{"formula": "Ti₂NbBi", "sg": "P4/mmm", "xc": "r2SCAN, for the best-conducting or the mean polarisation", "remark": "above a zero of ε1 at 0.57 eV that is too damped to count", "lowest plasmon resonance energy (max-conductivity or avg. polarization) [eV]": 17.56}
{"formula": "Bi₁₂SbO₂₀", "sg": "I23", "xc": "r2SCAN, for the best-conducting or the mean polarisation", "lowest plasmon resonance energy (max-conductivity or avg. polarization) [eV]": 0.65}
{"formula": "ScTi₂N", "sg": "Cmmm", "xc": "r2SCAN+rVV10, for the best-conducting or the mean polarisation", "remark": "above a zero of ε1 at 0.87 eV that is too damped to count", "lowest plasmon resonance energy (max-conductivity or avg. polarization) [eV]": 13.47}
{"formula": "La₃ZnSi₃", "sg": "Cmcm", "xc": "r2SCAN, for the best-conducting or the mean polarisation", "remark": "above a zero of ε1 at 0.28 eV that is too damped to count", "lowest plasmon resonance energy (max-conductivity or avg. polarization) [eV]": 13.25}
{"formula": "Pr₅Pd₂Bi", "sg": "I4/mcm", "xc": "r2SCAN+rVV10, for the best-conducting or the mean polarisation", "remark": "above a zero of ε1 at 2.07 eV that is too damped to count", "lowest plasmon resonance energy (max-conductivity or avg. polarization) [eV]": 12.12}
{"formula": "Y₂CoSi₂", "sg": "C2/m", "case": "wavelength: 1064, thickness: 10", "xc": "PBEsol, for the best-conducting or the mean polarisation", "remark": "above a zero of ε1 at 1.18 eV that is too damped to count", "lowest plasmon resonance energy (max-conductivity or avg. polarization) [eV]": 15.54}
{"formula": "Ta₃WTe₂S₆", "sg": "Imm2", "xc": "r2SCAN, for the best-conducting or the mean polarisation", "remark": "above a zero of ε1 at 0.95 eV that is too damped to count", "lowest plasmon resonance energy (max-conductivity or avg. polarization) [eV]": 21.35}
{"formula": "Bi12ScO20", "sg": "I23", "xc": "r2SCAN, for the best-conducting or the mean polarisation", "lowest plasmon resonance energy (max-conductivity or avg. polarization) [eV]": 0.50}
{"formula": "Ti₃Ge", "sg": "I4̄", "xc": "r2SCAN, for the best-conducting or the mean polarisation", "remark": "above a zero of ε1 at 0.11 eV that is too damped to count", "lowest plasmon resonance energy (max-conductivity or avg. polarization) [eV]": 17.89}
{"formula": "BaScO3", "sg": "Pm-3m", "xc": "r2SCAN, for the best-conducting or the mean polarisation", "lowest plasmon resonance energy (max-conductivity or avg. polarization) [eV]": 1.40}
{"formula": "WC-type MoC", "xc": "r2SCAN+rVV10, for the best-conducting or the mean polarisation", "remark": "above a zero of ε1 at 0.85 eV that is too damped to count", "lowest plasmon resonance energy (max-conductivity or avg. polarization) [eV]": 14.95}
{"formula": "Ca₃ZnAl", "sg": "Cmcm", "xc": "r2SCAN, for the best-conducting or the mean polarisation", "lowest plasmon resonance energy (max-conductivity or avg. polarization) [eV]": 11.13}
{"formula": "Hf2Pd", "sg": "I4/mmm", "case": "wavelength: 633, thickness: 10", "xc": "r2SCAN, for the best-conducting or the mean polarisation", "remark": "above a zero of ε1 at 1.03 eV that is too damped to count", "lowest plasmon resonance energy (max-conductivity or avg. polarization) [eV]": 13.85}
{"formula": "ScNb2C3", "sg": "Pnma", "xc": "r2SCAN, for the best-conducting or the mean polarisation", "remark": "above a zero of ε1 at 1.32 eV that is too damped to count", "lowest plasmon resonance energy (max-conductivity or avg. polarization) [eV]": 21.91}
{"formula": "CaTi₃Bi₄", "sg": "Fmmm", "xc": "r2SCAN, for the best-conducting or the mean polarisation", "remark": "above a zero of ε1 at 0.52 eV that is too damped to count", "lowest plasmon resonance energy (max-conductivity or avg. polarization) [eV]": 15.93}
{"formula": "Sc3GeS2", "sg": "Immm", "xc": "r2SCAN+rVV10, for the best-conducting or the mean polarisation", "remark": "above a zero of ε1 at 1.18 eV that is too damped to count", "lowest plasmon resonance energy (max-conductivity or avg. polarization) [eV]": 18.49}